{"compound": "β-Si3N4(10-10) with 4.5 NH2 and 4.5 NH per nm²", "system": "recoil ejection of N from the surface, kick along the outward normal to the N atom, which has 3 N-Si bonds to the surface and lies 2.70 Å below the highest atom, 1.32 nm² cell at 0 K", "method": "r2SCAN meta-GGA", "mean length of its N-Si bonds to the surface (before the kick) [Å]": 1.73, "Bader charge of the kicked N (before the kick) [e]": -2.31, "mean Bader charge of the Si bonded to it (before the kick) [e]": 3.08}